Simulation summary

Q: What does PBE0-D3(BJ)/SMD//B3LYP-D4 give for the cleavage of the Zr–O bond by H₃PO₄ in water for the Zr(OH)₃-OZr(OH)₃ cluster model of ZrO₂ (6 additional explicit waters, etchant concentration 1 mol/L, via initial coordination of the entering group to the metal) (remark: this method missed its lab check; includes the metal's uptake of water; the metal may hold too few waters; forms with a further bridge, which can be much lower, were left out)?
A: The relative Gibbs energy of the pre-reactive complex (25 °C, separated reactants as zero) is -97.4 kJ mol⁻¹, the free energy of the Zr–O bond-forming transition state TS1 relative to the isolated reactants at 25 °C is -42.4 kJ mol⁻¹, the ΔG of the intermediate vs. separated reactants (bond intact, new ligand other than H2O on the metal, 25 °C) is -103.9 kJ mol⁻¹, the ΔG of TS2 vs. separated reactants (Zr–O cleavage, 25 °C) is -58.8 kJ mol⁻¹ and the G_rel of the product complex (25 °C, reference: infinitely separated reactants) is -100.6 kJ mol⁻¹.